Computed values

Formula  Space group  System  Functional  Remark  Result
zinc-blende GaP  -  point defect Cu_Ga, charge -1, spin 1/2, about C1 symmetry, nucleus: Cu with 4 P at 2.29 to 2.30 Å, part of the defect and with the most spin  DFT-HSE06  transition-metal guests' couplings missed their lab check; much of the isotropic part may be the PAW potential's error; the orbital term is left out, and may be large  principal ⁶³Cu hyperfine value (smallest in size) 67.0 MHz; principal ⁶³Cu hyperfine value (middle in size) -110 MHz; principal ⁶³Cu hyperfine value (largest in size) -314 MHz; core-polarization part of the isotropic ⁶³Cu hyperfine coupling -70.7 MHz
Ag  Fm-3m  Cu migration by the vacancy mechanism, on Ag's site, paired with a vacancy of Ag  RPBE on r2SCAN geometries  not checked against measurements  migration barrier (in all three dimensions) 0.56 eV; top of the highest hop in which the guest moves (above the lowest guest-vacancy pair) 0.56 eV; solute-vacancy binding energy (positive if they attract) 0.01 eV
theta-Al2O3  -  point defect N_i, ground-state configuration along the migration path  DFT-PBEsol  not checked against measurements  lowest principal value of the elastic dipole (positive if it expands the crystal) (charge -1, Fermi level at the valence band top) 5.2 eV; middle principal value of the elastic dipole (positive if it expands the crystal) (charge -1, Fermi level at the valence band top) 10.0 eV; highest principal value of the elastic dipole (positive if it expands the crystal) (charge -1, Fermi level at the valence band top) 19.3 eV
adsorbed SiHI2 on the Si-terminated CoSi2(111) slab with a preadsorbed iPr-dad coverage of 0.7 nm⁻²  -  1.49 nm² cell, iPr-dad: 1,4-diisopropyl-1,4-diazabutadiene  optB88-vdW//rev-vdW-DF2  the same calculation in rev-vdW-DF2 missed its lab check on clean surfaces  formation energy (against HI(g), SiH4(g) and H2(g)) -3.01 eV
amorphous ternary oxide containing gallium and zinc in a mole ratio of 1 to 5  -  Zn atom (bonded to 4 O; 3.88 Å from the defect) at an O vacancy (charge +2; the missing O was bonded to 4 Zn; nearest metals Zn at 2.3 Å, Zn at 2.4 Å, Zn at 2.6 Å, Zn at 3.3 Å and Zn at 3.4 Å)  DFT-r2SCAN  such values missed their lab check; a learned potential made the glass  quadrupole coupling C_Q of ⁶⁷Zn -22.9 MHz; field-gradient asymmetry η 0.82
baddeleyite-type HfO2  -  point defect As_O, at the 4e position, surrounded by 3 hafnium and 1 oxygen atoms averaging 2.19 Å away  DD-RSH-CAM  a further charge may be stable; this method missed its lab check  highest stable charge 7 e; lowest stable charge -3 e
unsupported 6-cation-layer HfO2 (-111) slab cleaved from the monoclinic P21/c phase  -  with 2 H2O taken up on each face, doped with 1 La for Hf and 1 interstitial H per 44 Å² cell, dopants in the outermost cation layer  r2SCAN+rVV10  this method missed its lab check  segregation energy from the film's middle (negative if favorable) -1.696 eV per La
amorphous HfO2 between Ti3AlC(001) electrodes  -  Ti atom (bonded to 1 H at 1.96 Å, 2 C at 2.07 Å and 2 Al at 2.86 to 2.99 Å; bonded to the added H; 2.2 Å into the electrode from the electrode's other outer plane) at interstitial H (4.0 Å into the electrode from the electrode's outer plane) in a stack  r2SCAN ΔSCF  atoms' shifts narrowly missed their lab check; one small model of the interface; the stack's own moments are left out  core-level Ti 2p3/2 binding energy (from the Fermi level, calibrated to one measured line) 454.15 eV; core-level Ti 2p binding-energy shift (relative to the mean line inside the electrode without the defect) -0.08 eV
O vacancy in amorphous In–Ga–Zn–O with a cation ratio In:Ga:Zn of 1:1:4  -  structure 4, 156 atoms per cell, E_F = E_C, μ = ½E(O2)  HISS  a learned potential made the glass; not checked against measurements; corrected for the glass's own relaxation  formation energy at the most stable site (charge +2) 3.40 eV
alpha-quartz SiO2  P3221  As on Si's site next to C on O's site, net spin 2 μB at charge +3 and 1 μB at charge +2, in a metastable form at charge +2  DD-r2SCAN  it has rearranged away from the named sites; one charge is never the lowest (negative U); the same atoms are lower as another defect; the spin is unsure; the pair isn't bound at some charges; an unsure charge correction  mass-weighted displacement ΔQ between the charge states (+3/+2) 4.40 amu^½ Å; largest displacement of an atom between the charge states (+3/+2) 0.44 Å
anatase TiO2  -  point defect Bi_Ti, charge -1, atom: Bi with 6 O at 2.17 to 2.30 Å, part of the defect  PBEsol ΔSCF on r2SCAN geometries  such values missed their lab check, which had only other elements; the frozen core may make Bi's shifts too large  core-level Bi 4f binding-energy shift (relative to Bi on Ti's site at charge +1) -0.96 eV
monoclinic (P21/c) HfO2 with Al on 12.5% of the cation sites and W on 6.25% of the cation sites  -  stress-free, one quasi-random Hf26Al4W2O64 cell  DFT-HSE06  -  mean static permittivity (at fixed strain) 19.7; lowest principal static permittivity (at fixed strain) 15.0; middle principal static permittivity (at fixed strain) 19.1; highest principal static permittivity (at fixed strain) 24.9
zinc-blende AlAs  F-43m  Si_Al–v_Al complex, ground-state structure at each charge state q  DD-r2SCAN  not checked against measurements  lowest principal value of the elastic dipole (positive if it expands the crystal) (charge -2, Fermi level at the valence band top) -7.6 eV; middle principal value of the elastic dipole (positive if it expands the crystal) (charge -2, Fermi level at the valence band top) -7.1 eV; highest principal value of the elastic dipole (positive if it expands the crystal) (charge -2, Fermi level at the valence band top) -6.3 eV
reaction of SiHF2-SiH3 with H2O2/HF in water (Si-Si bond oxidation, silicon cluster model)  -  3 extra waters included explicitly, relative to the preassociated etchant at 1 M, multistep oxidation path  PBE0-D3(BJ)/SMD//B3LYP-D4  this method missed its lab check  Gibbs energy of the reactant complex relative to the separated reactants (25 °C) 25.4 kJ/mol; Gibbs energy of the intermediate relative to the separated reactants (adduct, 25 °C) 33.6 kJ/mol; Gibbs energy of the second transition state relative to the separated reactants (2 Si-O bonds form, Si-Si breaks and O-O breaks, 25 °C) 48.3 kJ/mol; Gibbs energy of the product complex relative to the separated reactants (25 °C) -525.7 kJ/mol
polar orthorhombic (Pca21) Hf0.5Zr0.5O2 with Y on 3.12% of the cation sites and P on 3.12% of the cation sites  -  stress-free, one quasi-random Hf15Zr15YPO64 cell  DFT-HSE06  not checked against measurements  theoretical band gap (counting any defect levels) 5.5 eV
zinc-blende GaAs  F-43m  interstitial N, charge 0, C2v symmetry  HSE06 at r2SCAN's lattice  -  bond length N-As (at the defect, 64-site cell, one k-point) 1.787 Å